1. (110) LiScSb surface (P4/nmm, #129): r2SCAN+rVV10 E$_{vac}$ − E$_F$ 2.71 eV
2. (10$\bar{1}$1) Y$_3$Tl surface (P6$_3$/mmc, #194): DFT (r2SCAN) E$_{vac}$ − E$_F$ 3.04 eV
3. (0001) Ba$_2$Ca$_2$Al$_{15}$ surface (R$\bar{3}$m, #166): DFT (PBEsol) E$_{vac}$ − E$_F$ 3.13 eV
4. (114) La$_3$Ni$_4$Si$_4$ surface (Immm, #71), spin-unpolarized: DFT (PBEsol) E$_{vac}$ − E$_F$ 3.44 eV
5. AuGeTe (Pca21), (010) surface: r2SCAN+rVV10 E$_{vac}$ − E$_F$ 4.85 eV
6. (210) AgCdSb surface (F$\bar{4}$3m, #216): DFT (r2SCAN) E$_{vac}$ − E$_F$ 4.47 eV
7. Pd7SnSb2 (P21/m), (010) surface: DFT (r2SCAN) E$_{vac}$ − E$_F$ 4.74 eV
8. (111) MnIr$_3$Al$_4$ surface (Pmmm, #47): DFT (r2SCAN) E$_{vac}$ − E$_F$ 4.25 eV
9. (041) Zr$_5$Rh$_2$In$_4$ surface (Pbam, #55): DFT (r2SCAN) E$_{vac}$ − E$_F$ 4.01 eV
10. (311) Sc$_2$RuRh surface (Fm$\bar{3}$m, #225): r2SCAN+rVV10 E$_{vac}$ − E$_F$ 3.56 eV
11. LaNi3Cu2 (P6/mmm), (21-30) surface, no spin: DFT (PBEsol) E$_{vac}$ − E$_F$ 3.65 eV
12. (310) antiperovskite Ti$_3$InN surface: r2SCAN+rVV10 E$_{vac}$ − E$_F$ 3.81 eV
13. (101) Hf$_2$Ge surface (I4/mcm, #140): DFT (PBEsol) E$_{vac}$ − E$_F$ 3.59 eV
14. (112) Y$_2$Co$_2$Al surface (Immm, #71): DFT (r2SCAN) E$_{vac}$ − E$_F$ 3.53 eV
15. (101) TbMo$_2$Al$_4$ surface (I4/mmm, #139): DFT (r2SCAN) E$_{vac}$ − E$_F$ 3.20 eV
16. (103) Hf$_2$TiN surface (Immm, #71): DFT (r2SCAN) E$_{vac}$ − E$_F$ 3.74 eV
17. (51$\bar{1}$) Fe$_8$Co$_2$Ga surface (C2/m, #12): DFT (r2SCAN) E$_{vac}$ − E$_F$ 4.82 eV
18. (10$\bar{1}$2) Ti$_3$NbAl$_2$ surface (P$\bar{3}$m1, #164): DFT (r2SCAN) E$_{vac}$ − E$_F$ 4.33 eV
19. (100) NaRu$_2$O$_4$ surface (Pnma, #62): DFT (r2SCAN) E$_{vac}$ − E$_F$ 3.35 eV
20. V3Sn (Cmcm), (010) surface: DFT (r2SCAN) E$_{vac}$ − E$_F$ 4.72 eV
21. Mn2Fe3Al4 (P-3m1), (10-12) surface: DFT (r2SCAN) E$_{vac}$ − E$_F$ 4.29 eV
22. (021) Th$_3$RuTe$_2$ surface (C2/m, #12): r2SCAN+rVV10 E$_{vac}$ − E$_F$ 3.49 eV
23. (211) Ta$_4$Ir surface (I4/m, #87): DFT (r2SCAN) E$_{vac}$ − E$_F$ 3.70 eV
24. ScGe2 (Cmcm), (111) surface: DFT (r2SCAN) E$_{vac}$ − E$_F$ 4.14 eV